First-principles data

r2SCAN meta-GGA predicts that the complex formed by Al substituting for Zr and Ga substituting for Zr in monoclinic zirconium oxide (in the q = 0 charge state) (remark: such values missed their lab check, which had only other elements) has an initial-state Zr 3d core-level binding energy shift relative to the pristine crystal for an atom 3.2 Å from the defect center of 0.42 eV, an initial-state Zr 3d core-level binding energy shift relative to the pristine crystal for an atom 4.1 Å from the defect center of -0.10 eV and an initial-state Zr 3d core-level binding energy shift relative to the pristine crystal for an atom 4.4 Å from the defect center of -0.06 eV.
r2SCAN meta-GGA predicts that the complex formed by F substituting for O and Y substituting for Zr in HfZrO4 (hafnium zirconate) (Pc, #7) (ferroelectric orthorhombic phase with alternating (001) planes of Hf and Zr, q = -2, at the O site neighboring 2 Zr at 2.04–2.16 Å and 1 Hf at 2.13 Å) (remark: such values missed their lab check, which had only other elements) has an initial-state Zr 3d core-level binding energy shift relative to the pristine crystal for an atom 2.9 Å from the defect center of -1.07 eV, an initial-state Hf 4f core-level binding energy shift relative to the pristine crystal for an atom 3.0 Å from the defect center of -0.09 eV, an initial-state Hf 4f core-level binding energy shift relative to the pristine crystal for an atom 3.2 Å from the defect center of -0.17 eV, an initial-state Hf 4f core-level binding energy shift relative to the pristine crystal for an atom 3.6 Å from the defect center of -0.79 eV and an initial-state Zr 3d core-level binding energy shift relative to the pristine crystal for an atom 4.2 Å from the defect center of -0.81 eV.